Calculated properties

Formula; Space group; Case; Functional; Calculated direct gap Eg,dir [eV]; experiment
RbAgS3; -; film, in (001) orientation,, thickness: approx. 10 Å, indexing: ordered cell, substitution: O for outermost S; hybrid DFT (HSE06); 2.358; -
monoclinic ordered Cd0.2Zn0.8Se0.4Te0.6 (010); #8; 8.5 Å thick film; hybrid DFT (HSE06); 2.562; -
HCdOF; Pmn21; (100) surface, 12.1 Å film; DFT (r2SCAN); 2.697; -
SnGe4SSe4; R3m; (11-20) surface, 5.9 Å film; hybrid DFT (HSE06); 1.393; -
rhombohedral CdS (cadmium sulfide); #160; (11-20) face, 6.2 Å thick film; N12-SX; 2.995; bulk CdS (hexagonal, P63mc): band gap 2.42 eV
monoclinic ordered InGa0.5Al0.5Se3 (001); #15; 7.9 Å thick film; DFT (r2SCAN); 1.823; -
monoclinic YSeO3F (010); #11; 14.0 Å thick film; HISS; 6.183; -
chalcopyrite Ga0.5Al0.5As (110); -; 6.0 Å thick film; GW (G₀W₀@r2SCAN); 1.588; -